Pt₃Ga₂Sb (space group Cmcm, orthorhombic)
functional: r2SCAN+rVV10
atomic volume: 17.9 Å3/atom

KGeSb (space group R3m, rhombohedral)
functional: HSEsol
atomic volume: 31.1 Å3/atom

LiLuMo2O8 (space group I-4)
functional: r²SCAN
atomic volume: 11.8 Å3/atom

Na₅Mn₂AlF₁₂ (space group P2₁/c, monoclinic)
functional: r2SCAN+U
atomic volume: 12.1 Å3/atom

V4Mo2Si5 (space group Ibam)
functional: r²SCAN
atomic volume: 13.1 Å3/atom

LiLaZn₁₂ (space group Fm-3c, cubic)
functional: r²SCAN
atomic volume: 15.3 Å3/atom

Li2CaSnGeTe4 (space group Cm)
functional: r2SCANh
atomic volume: 28.5 Å3/atom

PtSbSe (space group P213)
functional: r2SCAN+rVV10
atomic volume: 21.4 Å3/atom

ZnGaBO₄ (space group R3, rhombohedral)
functional: r²SCAN
atomic volume: 10.6 Å3/atom

Sr₂GaGeO₆ (space group Fm-3m, cubic)
functional: r2SCAN+rVV10
atomic volume: 11.4 Å3/atom

K₂NaP (space group R3m, rhombohedral)
functional: r²SCAN
atomic volume: 30.4 Å3/atom

NaAg₃Ti₂S₆ (space group P31m, trigonal)
functional: r2SCAN+rVV10
atomic volume: 19.6 Å3/atom

Hg₄As₃P₅ (space group P1, triclinic)
functional: r2SCAN+rVV10
atomic volume: 24.2 Å3/atom

Cs₃TlSiTe₄ (space group P-43n, cubic)
functional: r2SCAN+rVV10
atomic volume: 44.5 Å3/atom

LiPdH (space group P4/mmm, tetragonal)
functional: r²SCAN
atomic volume: 10.1 Å3/atom

Pd₃GeO₈ (space group R-3m, rhombohedral)
functional: r²SCAN
atomic volume: 12.5 Å3/atom